KBr2Cl (space group P2/m); PBE0; calculated minimum direct energy gap: 3.79 eV; D_calc: 2.57 g/cm^3
AsHSi (space group Cmc2_1, #36); HSE06+D3; calculated minimum direct energy gap: 2.76 eV; D_calc: 3.55 g/cm^3